crystal  system  functional  remark  top filled electronic level, measured from the vacuum level on the side where the atom sits [eV]  LUMO energy relative to the vacuum level on the atom's side [eV]
one Zn atom on free-standing monolayer 1H-MoTe2 with two Te vacancies, one in each face and as close as they can be  where it lands, in a periodic sheet of 61 atoms  HSE06+rVV10 on r2SCAN+rVV10 geometries  -  -5.05  -4.08
one In atom on free-standing pristine monolayer 1H-WSe2, at 4% biaxial tension  where it lands, in a periodic sheet of 81 atoms  r2SCAN+rVV10  the spin state depends on the k-mesh  -4.04  -3.94
one lead atom on an unsupported 1T-HfSe2 monolayer with two selenium vacancies, one on each side, at the closest possible distance  adsorbed state, 46-atom supercell of the sheet  HSE06+rVV10 on r2SCAN+rVV10 geometries  the spin state depends on the k-mesh  -4.86  -4.56
one iron atom on free-standing monolayer 1H-MoSe2 with a vacancy of one molybdenum and all its six selenium neighbours  adsorbed state, 74-atom supercell of the sheet  r2SCAN+rVV10  -  -5.45  -5.21
one Sn adatom on free-standing 1L 1H-MoS2 with one substitutional Re (Re_Mo)  adsorbed state, 81-atom supercell of the sheet  HSE06+rVV10 on r2SCAN+rVV10 geometries  -  -4.60  -4.11
one Cd atom on free-standing monolayer 1H-WSe2 with two neighbouring empty Se columns  where it lands, in a periodic sheet of 77 atoms  HSE06+rVV10 on r2SCAN+rVV10 geometries  -  -5.27  -4.20
one Ta atom on free-standing pristine monolayer 1H-WSe2, at 2% biaxial tension  where it lands, in a periodic sheet of 81 atoms  HSE06+rVV10 on r2SCAN+rVV10 geometries  -  -4.52  -3.80
one cadmium atom on free-standing monolayer 1H-MoTe2 with one molybdenum vacancy  adsorbed state, 62-atom supercell of the sheet  r2SCAN+rVV10  -  -4.70  -4.26
In single atom on free-standing 1L 1H-MoS2 with an opposite-face S divacancy at minimum separation, at 2% biaxial tensile strain  adsorbed state, 79-atom supercell of the sheet  HSE06+rVV10 on r2SCAN+rVV10 geometries  -  -5.77  -4.60
one Pd atom on free-standing monolayer 1H-MoS2 with two S vacancies, one in each face and as close as they can be, at 4% biaxial tension  where it lands, in a periodic sheet of 79 atoms  HSE06+rVV10 on r2SCAN+rVV10 geometries  -  -6.01  -4.90
one Zr atom on suspended single-layer 1H-MoSe2 with two adjacent Se2 double vacancies, each an empty column  adsorbed state, 77-atom supercell of the sheet  HSE06+rVV10 on r2SCAN+rVV10 geometries  -  -5.29  -4.45